Neutral $\mathrm{V_{S}}$ (site 5 of 7) in trigonal Mo$_{3}$S$_{7}$TeTi [P3m1] (pure-element reservoirs, 36-atom supercell) was studied in r²SCAN+rVV10, where its energy of formation equals 3.42 eV.
Within r²SCAN+rVV10, $\mathrm{Mn_{Sn}}$ in orthorhombic O$_{7}$Sn$_{2}$Sr$_{3}$ [Cmcm] (1/8 substitution) is found to have a total spin magnetic moment of the cell of 3 Bohr magnetons and a max. atomic spin moment m$_{s}$ of 2.649 Bohr magnetons.
rhombohedral Cs$_{4}$CuRbSb$_{2}$ [R$\bar{3}$m] was studied in GGA-PBEsol, where its alloy formation enthalpy from the R$\bar{3}$m parent compounds Cs$_{5}$CuSb$_{2}$ and Rb$_{5}$CuSb$_{2}$ equals 14.94 meV per atom and its hole eff. mass (directional harmonic avg.) equals 0.846 mₑ.
Within HSE06, Sc2NbB6 [P6/mmm] is found to have a density of electronic states g(E) within roughly 0.4 eV on either side of the Fermi level of 0.135 states/eV per atom.
Within r²SCAN, a (001) slab of orthorhombic CrGe$_{2}$ [Pnma] (t$_{film}$ = 8.2 Å) is found to have a net spin moment of 0.72 μB/atom.
A (101)-oriented film of trimanganese dinitride (Mn$_{3}$N$_{2}$) (ca. 11 Å thick, outermost manganese exchanged for iron) was studied in HSE06, where its density of electronic states g(E) within roughly 0.2 eV on either side of the Fermi level equals 0.215 states/eV per atom, its spin polarization near E$_{F}$ equals 0.34 % and its max. atomic spin moment m$_{s}$ equals 3.551 Bohr magnetons.
Within HSE06, Pb substituting for Ge (next to 5 Ni and 4 Pt) in PtNi3Ge2 [P4mm] (1 in 8) (remark: doubtful: it includes the strain energy of another functional's geometry) is found to have a substitution energy of 1.94 eV.
monoclinic In$_{2}$Zn$_{4}$Zr$_{3}$ [C2/m] was studied in SG4, where its density of electronic states g(E) within roughly 0.2 eV on either side of the Fermi level equals 0.453 states/eV per atom.